We ran r2SCAN on Ti4Mn3Pt (No. 47) and found that its EFG V_zz (Pt) is 24.5 ×10²¹ V/m² and its Pt quadrupolar asymmetry parameter η_Q is 0.11.
We ran r²SCAN with HSE06 band edges on a Ba interstitial in BaMgO2 (No. 63) (under the most favorable growth conditions for the defect) (remark: further charges may be stable) and found that its defect formation energy at the valence band maximum (q = +2) is -2.14 eV.
When IrPd8Pt2 (No. 12) is calculated with r²SCAN with spin–orbit coupling, the μ_orb of Ir (spins ∥ [1 0 −4]) is 0.236 μB, the μ_orb of Pt (spins ∥ [1 0 −4]) is 0.105 μB, the Ir orbital moment for magnetization along the b axis is 0.232 μB and the Pt orbital moment for magnetization along the b axis is 0.134 μB.
We ran r²SCAN with HSE06 band edges on Hf-site Nb in Lu4Hf3O12 (No. 2) (1a position with (x, y, z) = (0, 0, 0)) and found that its E(+1/0) - E_VBM is 4.17 eV, its E_CBM - E(+1/0) is 2.03 eV, its E(0/−1) - E_VBM is 5.01 eV, its E_CBM - E(0/−1) is 1.19 eV, its E(−1/−2) - E_VBM is 5.33 eV and its E_CBM - E(−1/−2) is 0.87 eV.
We ran r²SCAN with HSE06 band edges on O on N's site in InGa3N4 (Cm) (site 2a at 0.43 0 0.74, in equilibrium with the phases into which the crystal would decompose) (remark: further charges may be stable) and found that its defect formation enthalpy with the Fermi energy at midgap is -0.29 eV.
We ran HSE06 with spin–orbit coupling on p-type carriers in BaSrOTe (No. 129) and found that its largest ratio of power factor to scattering time at 300 K is 14 ×10¹⁰ W/(m K² s), its largest ratio of power factor to scattering time at 600 K is 36 ×10¹⁰ W/(m K² s) and its largest ratio of power factor to scattering time at 900 K is 59 ×10¹⁰ W/(m K² s).
We ran r²SCAN+U on La3NiAl2O9 (No. 150) and found that its elastic stiffness constant C12 is 149 GPa and its elastic stiffness constant C14 is 46.2 GPa.
We ran r2SCAN on the Mössbauer hyperfine parameters of 193Ir in Zr2Rh4Ir2B (No. 139) and found that its quadrupolar splitting for Ir is -1.81 mm/s, its EFG V_zz (Ir) is -11.7 ×10²¹ V/m² and its Ir quadrupolar asymmetry parameter η_Q is 0.00.
When BaAuBi3 (No. 31) is calculated with r²SCAN+rVV10, the Au quadrupolar coupling constant C_Q (absolute value) is 105 MHz and the frequency of the uppermost Au NQR line is 58.3 MHz.
We ran r²SCAN with HSE06 band edges on Ba-site Pm in Ba(AsF6)F (No. 2) (remark: 4f levels left out) and found that its E(+1/−1) - E_VBM is 4.19 eV and its E_CBM - E(+1/−1) is 2.19 eV.
We ran r2SCAN on K2Os(OH)6 (No. 2) and found that its hole effective mass m_h* at 4° from [001] is 2.6 m0, its hole mass 17° off [1−10] is 12 m0 and its hole mass 22° off [11−1] is 31 m0.
When TaNiPtCu (I-4m2) is calculated with r2SCAN, the EFG V_zz (Pt) is -11.2 ×10²¹ V/m², the Pt quadrupolar asymmetry parameter η_Q is 0.00 and the EFG V_zz (Cu) is 0.05 ×10²¹ V/m².